Simulation summary

Task: estimate the PBEsol result for a (100) film of PdAu4In (about 9 Å thick (on the ordered crystal's own axes)) (remark: doubtful).
Answer: density of states within about 0.2 eV of the Fermi energy 0.497 states/eV per atom

Task: estimate the HSE06 result for CaLa2Ni2(110) in Cmmm (12.1 Å thick film).
Answer: density of states within about 0.2 eV of the Fermi energy 0.806 states/eV per atom

Task: estimate the HSE06 result for VW3(110) in Fm-3m (6.6 Å thick film) (remark: doubtful).
Answer: density of states within about 0.2 eV of the Fermi energy 0.596 states/eV per atom

Q: What does PBEsol give for ZrCd3(111) in Pm-3m (12.5 Å thick film)?
A: The density of states within about 0.2 eV of the Fermi energy is 0.880 states/eV per atom.

Q: What does HSE06 give for Mn5Si in P-62m?
A: The density of states within about 0.2 eV of the Fermi energy is 0.352 states/eV per atom.

Q: What does PBEsol give for ZrNbW2N4(11-20) in P-6m2 (7.3 Å thick film)?
A: The density of states within about 0.2 eV of the Fermi energy is 0.533 states/eV per atom.

Q: What does GAM give for Zr2VS4Te2 in Cm?
A: The density of states within about 0.2 eV of the Fermi energy is 0.571 states/eV per atom, the spin polarization near E_F is 75.94 % and the highest spin magnetic moment among all atomic sites is 1.654 Bohr magnetons.

Task: estimate the WC result for Rh3Al4 in R-3m.
Answer: density of states within about 0.2 eV of the Fermi energy 0.476 states/eV per atom

Q: What does HSE06 give for the (110) surface of Nb2Sn3 in Cmce (11.2 Å film)?
A: The density of states within about 0.2 eV of the Fermi energy is 0.390 states/eV per atom.

Task: estimate the PBEsol result for V4WIr5(110) in P4/mmm (7.7 Å thick film).
Answer: density of states within about 0.2 eV of the Fermi energy 1.232 states/eV per atom

Task: estimate the mTASK result for LuBiO2 in R-3m.
Answer: density of states within about 0.2 eV of the Fermi energy 0.095 states/eV per atom

Task: estimate the HSE06+D3(BJ) result for a sheet of ZrNbSe4 in P2/m (2 layers).
Answer: density of states within about 0.2 eV of the Fermi energy 0.354 states/eV per atom

Task: estimate the HSE06 result for the (11-20) surface of Ru4RhNi in P3m1 (4.0 Å film).
Answer: density of states within about 0.2 eV of the Fermi energy 0.937 states/eV per atom

Task: estimate the PBEsol result for the (010) surface of Y6CSe3S2 in C2/m (11.6 Å film).
Answer: density of states within about 0.2 eV of the Fermi energy 0.544 states/eV per atom

Q: What does r2SCAN give for MgGa(110) in Cmcm (11.0 Å thick film) (remark: doubtful)?
A: The density of states within about 0.2 eV of the Fermi energy is 0.246 states/eV per atom.

Q: What does PBEsol give for Ca5Pb3(10-11) in P63/mcm (5.2 Å thick film)?
A: The density of states within about 0.2 eV of the Fermi energy is 0.411 states/eV per atom.

Q: What does rVV10 give for a 2D slab of BiIn3Te6 in P21/m (number of layers: 2)?
A: The density of states within about 0.2 eV of the Fermi energy is 0.192 states/eV per atom.

Q: What does MS1 give for InAu3Sn(100) in Pmmn (7.4 Å thick film)?
A: The density of states within about 0.2 eV of the Fermi energy is 0.380 states/eV per atom.

Task: estimate the PBEsol result for Hf3SiC in Cmcm.
Answer: density of states within about 0.2 eV of the Fermi energy 0.520 states/eV per atom

Q: What does PBEsol give for Au4GeBi2(010) in P21/m (9.2 Å thick film)?
A: The density of states within about 0.2 eV of the Fermi energy is 0.401 states/eV per atom.

Task: estimate the HSE06 result for CaBi(110) in P4/mmm (10.5 Å thick film) (remark: doubtful).
Answer: density of states within about 0.2 eV of the Fermi energy 0.211 states/eV per atom

Task: estimate the r2SCAN+SOC result for V3Mo(110) in Fm-3m (6.4 Å thick film).
Answer: density of states within about 0.2 eV of the Fermi energy 1.321 states/eV per atom

Task: estimate the BEEF-vdW result for YPtAg(010) in Cmcm (14.3 Å thick film).
Answer: density of states within about 0.2 eV of the Fermi energy 0.472 states/eV per atom

Task: estimate the LDA result for a sheet of Hf3ZrS4Te4 in Pm (1 layer).
Answer: density of states within about 0.2 eV of the Fermi energy 0.145 states/eV per atom